First-principles data

formula & space group & theory & relative energy vs. the P42/nmc polymorph [meV per atom] \\
\hline
ZrS2 & P21/c & DFT (PBEsol) & -167.7 \\